DFT results

- IrPtCu (P4/nmm): r²SCAN frequency of the lowest Γ-point optical mode (negative values denote imaginary frequencies) 75.77 1/cm